Calculated properties

- β-Si3N4, complex of an O substitutional on N and a C substitutional on Si: HSE06 metastable E(4-/5-) - E_VBM 5.14 eV, metastable E_CBM - E(4-/5-) 0.64 eV, metastable E(5-/6-) - E_VBM 5.66 eV, metastable E_CBM - E(5-/6-) 0.12 eV
- tetragonal MnCaSb2(100) surface (P4/nmm, #129), terminated by MnCaSb2 over MnCaSb2: r²SCAN+rVV10 scalar surface stress ½ Tr f (positive if tensile) 0.2 N/m
- cubic In4GeS4 (Pa-3, #205), neutral S-site vacancy, S-rich chemical potential, lattice site 8c, frac. coords. [0.42, 0.42, 0.42]: r2SCAN energy of formation 2.23 eV
- ferroelectric LiTaO3 (R3c), O vacancy, in the growth that favours it most: r²SCAN with HSE06 band edges (remark: further charges may be stable) formation energy with the Fermi level at midgap -0.85 eV
- orthorhombic Ag3AsS4(110) surface (Pmn21, #31), terminated by Ag over S: r2SCAN outward shift δz of outer Ag atoms with respect to mid-slab -0.72 Å
- monoclinic ZrO2, complex of a Sr substitutional on Zr and a Si substitutional on Zr: r2SCAN pairing energy for Si_Zr^× + Sr_Zr′′ -> (Si_Zr-Sr_Zr)′′ (positive = bound) 0.89 eV
- triclinic Mg2B2O5(10-1) surface, terminated by O over Mg: r2SCAN surface formation energy 0.82 J/m^2
- V2Ru (I4/mmm), (001) surface, ending in half a plane of Ru over V: r2SCAN surface formation energy 3.22 J/m^2